Calculated properties

Compound, Space group, Case, Method, Remark, Isotropic ¹³C hyperfine coupling a [MHz], Axial ¹³C hyperfine coupling b (A∥ = a + 2b) [MHz], Net spin on the atom (in its Voronoi cell) [electrons], Net s spin on the atom (in its PAW sphere) [electrons], Net p spin on the atom (in its PAW sphere) [electrons]
4H-SiC, P6_3mc, "Si-site Co, 4H polytype, charge 0, spin 1/2, on the hexagonal site of Si, about Cs symmetry, nucleus: C with 3 Si at 1.85 Å and 1 Co at 1.96 Å, 1.96 Å from the atom with the most spin", HSE06, may be spin-contaminated, 33.6, 10.8, 0.079, 0.005, 0.029